Calculated properties

Formula & System & Theory & Remark & Desorption energy of the gaseous product [eV] \\
\hline
Cl/NH-terminated β-Si3N4(0001) (6.0 Cl/nm², 6.0 NH/nm²) & etch step (*N)2(*NH)SiCl + HF(g) + HF(g) → (*N)(*NH)SiClF + *NH + HF(g) (HF breaking the Si-N back bond (to *N), with a second HF as the proton's relay), lateral cell size: 1.50 nm² & RPBE//r2SCAN+rVV10 & not checked against measurements; a better way to the gas may need less & 0.07 \\
α-cristobalite SiO2(101) with a single-silanol density of 4.9 nm⁻² & reaction O-H* + TiCp(NMe2)3 → O-Ti(C5H5)(NMe2)2* + HNMe2 (first ligand exchange), computational cell spanning 1.63 nm^2 & HSE06-D3(BJ)//r2SCAN+rVV10 with a ωB97M-V cluster correction & not checked against measurements; includes a rearrangement after desorption & -0.27 \\